1. ordered Sc0.4In0.2Al0.4N (space group C2/m, No. 12), +2% biaxial strain parallel to (001): HSE06 calculated band gap Eg 2.90 eV
2. YTiRuAg (space group P4mm, No. 99), same cell size and shape as YScRuAg: r2SCAN electrical resistivity at 300 K 49.7 micro-ohm cm
3. LaAuSb2 (space group P4/nmm, No. 129): r2SCAN (remark: doubtful) electronic DOS in a window of about ±0.2 eV centered on the Fermi energy 0.246 states/eV per atom
4. ordered Mg0.2Cd0.8Te (space group I-4, No. 82): r2SCAN K0 40 GPa
5. ordered In0.6Al0.4As0.2Sb0.8 (space group R3m, No. 160), -1% biaxial strain parallel to (10-10): PBEsol lowest zone-center optical phonon frequency (negative if imaginary) 25.93 cm^-1
6. Ta2GaB (space group R3m): r²SCAN+rVV10 electronic DOS in a window of about ±0.2 eV centered on the Fermi energy 0.294 states/eV per atom, mean Fermi velocity ⟨vF⟩ 5.432 10⁵ m/s
7. PdAg (space group P-6m2): PBEsol heat of formation -0.05 eV per atom
8. Cs2Ga2As2O (space group C2/m), +6.75% shear strain between [100] and [010]: HSE06 calculated band gap Eg 1.59 eV
9. LaPdAl4Ge2 (space group R-3m, No. 166): r2SCAN lowest zone-center optical phonon frequency (negative if imaginary) 69.09 cm^-1
10. Na2Li4AcScP4 (space group C2/m, No. 12): r²SCAN+rVV10 (remark: doubtful: it includes the strain energy of another functional's geometry) energy of mixing ΔE_mix (reference states: NaLi2AcP2 and NaLi2ScP2, both in space group P-3m1) 53.49 meV/atom
11. WC-type NbN (space group P-6m2), -3% uniaxial strain along [11-20]: PBEsol electronic DOS in a window of about ±0.2 eV centered on the Fermi energy 0.106 states/eV per atom, strain-induced change in total energy 16.92 meV/atom, applied uniaxial stress (σ > 0 for tension) -17.44 GPa
12. ordered Zr2Ge0.5Si0.5 (space group I422, No. 97), -1.5% biaxial strain parallel to (100): HSE06 (remark: without LO-TO splitting) top zone-centre optical mode 335 cm^-1
13. CaLaPdAu (space group Amm2), on the lattice of CaLaPdCu: PBEsol+SOC electronic DOS in a window of about ±0.2 eV centered on the Fermi energy 0.625 states/eV per atom, mean Fermi velocity ⟨vF⟩ 4.286 10⁵ m/s
14. CuAgAl2C2O2Cl8 (space group P1, No. 1): rVV10 V/N 23.5 Å3/atom
15. TaRuSb (space group F-43m): HSE03 calculated band gap Eg 1.14 eV
16. lithium hexafluorotitanate (space group P-31m, No. 162), +2.25% shear deformation between [0001] and [1-100]: r2SCAN ε(0) 10.2